PBEsol gives defect chalcopyrite mercury gallium telluride (remark: without LO-TO splitting) a maximum zone-center phonon frequency (no LO-TO splitting) of 216 cm-1. PBEsol predicts that WCu2Pt in P4/mmm, no. 123 (remark: without LO-TO splitting) has a maximum zone-center phonon frequency (no LO-TO splitting) of 205 cm-1. PET-OMAD-S (machine-learned potential) gives C in Fd-3m (remark: without LO-TO splitting) a maximum zone-center phonon frequency (no LO-TO splitting) of 1272 cm-1. Experiment gives C (Fd-3m) a highest zone-centre phonon of 1332 cm⁻¹ (diamond, single crystal, Raman). PBEsol gives WMoGe in I-4m2, no. 119 (remark: without LO-TO splitting) a maximum zone-center phonon frequency (no LO-TO splitting) of 227 cm-1. PBEsol gives NaZnP in F-43m (remark: without LO-TO splitting) a maximum zone-center phonon frequency (no LO-TO splitting) of 296 cm-1. PET-MAD-S 1.6 (machine-learned potential) predicts that Ta3NbC4 in Pm-3m (remark: without LO-TO splitting) has a maximum zone-center phonon frequency (no LO-TO splitting) of 527 cm-1. PBEsol gives cassiterite (tin dioxide) (uniaxial [001] strain of +1%, laterally clamped) (remark: without LO-TO splitting) a maximum zone-center phonon frequency (no LO-TO splitting) of 722 cm-1. Measurements on unstrained SnO2 (rutile, P42/mnm) find a highest zone-centre phonon of 782 cm⁻¹ (single crystal, B2g, Raman active). PET-OMAD-S (machine-learned potential) gives LiIrGa2 in Fm-3m (remark: without LO-TO splitting) a maximum zone-center phonon frequency (no LO-TO splitting) of 369 cm-1.